Au (110)/CaS (100), coincidence cell 2 was studied in r2SCAN+rVV10, where its minimum interfacial distance equals 2.53 Å and its dipole potential step across the interface equals 1.79 eV.
Within r2SCAN+rVV10, FeCo (110)/BeTe (110) is found to have a minimum interfacial distance of 2.20 Å and a dipole potential step across the interface of 0.906 eV.